Simulation summary

crystal  symmetry  theory  result
triclinic HgC₁₂N₆H₈Br₂  P1̄  r²SCAN+rVV10  electrons per atom (filled shells, H 1s) 0.7; band centre from the valence band top (filled shells, H 1s) -6.11 eV; electrons per atom (filled shells, Br 4p) 5.6; band centre from the valence band top (filled shells, Br 4p) -1.32 eV
monoclinic As1 S2 Te3 Y6  C2/m  r²SCAN+rVV10  permittivity at 633 nm (ε1) -0.73; permittivity at 633 nm (ε2) 11
cubic F12 K4 Mg3 Mn1  Im3̄m  r²SCAN+U shifted to the HSE06 gap  onset of direct absorption at 10 per μm 9.52 eV; direct absorption at 589 nm 0.00 per μm; efficiency of an ideal solar cell 0.5 μm thick by direct absorption 0.0 %
monoclinic Li4 O6 Ru1 Sb1  C2  r2SCAN  distance to the next valence band of its spin 0.15 eV
triclinic C₁₆H₉MnO₆  P1̄  r²SCAN+rVV10 shifted to the HSE06 gap  refractive index at 589 nm (at 32° from c) 1.78; refractive index at 589 nm (at 16° from a) 1.91; refractive index at 589 nm (at 52° from b) 2.00
rhombohedral As2 Ba1 Co1 O8  R3̄  r²SCAN+U  electron density of states mass 9.2 m_e; effective density of conduction states at 300 K 7e+20 per cm³; distance to the next conduction band of its spin 0.24 eV; hole mass 13 m_e; hole density of states mass 16 m_e; effective density of valence states at 300 K 1.6e+21 per cm³
MnFeB3  Cmcm  r2SCAN  formation energy -0.29 eV per atom
monoclinic Mn1 Na3 Te6 Ti2  C2/m  r²SCAN+rVV10  sizes of spin moments (with spin-orbit coupling, Mn) 4.37 μB; sizes of spin moments (with spin-orbit coupling, Ti) 0.68 μB; net spin moment (with spin-orbit coupling) 6.02 μB per formula unit
orthorhombic La3 Mg2 Zn9  Immm  r2SCAN  mean Bader charge (La) 1.34 e; mean Bader charge (Mg) 1.44 e; mean Bader charge (Zn) -0.77 e
rhombohedral Fe1 O8 Se2 Tl1  R3̄  r²SCAN+U  hole mass (in the ab plane) 5.4 m_e; hole mass (along c) 15 m_e
tetragonal I4 K2 Yb1  I4/mmm  r²SCAN+rVV10 shifted to the HSE06 gap  refractive index at 589 nm (across c) 1.80; refractive index at 589 nm (along c) 1.76
rhombohedral Fe6 Ga1  R3̄m  r2SCAN  magnetisation 2.13 T; spin polarisation at Fermi level -22 %